Computed values

trigonal aluminum molybdenum vanadium nitride Al2MoVN4 (P3m1, trigonal) / GGA-PBEsol (remark: doubtful: the cell is unstable against strain in DFT) / elastic tensor component C11 464.6 GPa / elastic tensor component C12 233.9 GPa / elastic tensor component C13 109.9 GPa / elastic tensor component C33 774.5 GPa / elastic tensor component C44 -1085 GPa
triclinic As2TeSeCl2 (P-1, triclinic) / PET-OMat-S+D3(BJ) (machine-learned potential) / K0 23 GPa
trigonal palladium zinc antimonide PdZnSb2 (P-3m1, trigonal) / LDA / calculated Eg 0.0 eV
rhombohedral intermetallic Nb2W5 (R-3m, rhombohedral) / PET-OMAD-S (machine-learned potential) (remark: without LO-TO splitting) / ω_max(Γ) 229 cm⁻¹
trigonal calcium zinc oxide Ca2ZnO3 (P-3m1, trigonal) / GGA-PBEsol (remark: without LO-TO splitting) / ω_max(Γ) 517 cm⁻¹
Hf3PtSe8 (P-3m1), +1.6% biaxial strain in the (0001) plane, other dimensions held / r²SCAN+D3(BJ) (remark: without LO-TO splitting) / ω_max(Γ) 230 cm⁻¹
Hg2SnSiAs4 (I-4) / HSE / formation energy -0.1 eV atom⁻¹
KClF (I4/mmm) / r²SCAN+rVV10 / mean atomic volume 21 A^3/atom